First-principles data

formula; system; functional; remark; stable charge with the Fermi level at the VBM of Ge [e]; stable charge with the Fermi level at the CBM of Ge [e]
O-vacancy defect near the interface between HfO₂ and Ge(001); in amorphous HfO₂, 3.4 Å from interface 1 (HfO₂ on the top Ge(001) surface), site bonded to 3 Hf; HSE; "one site in one model; shallow levels aren't counted; includes a wider rearrangement of the stack; the defect moves or rebonds away from this site; a lower structure may be missing"; 2; 0.00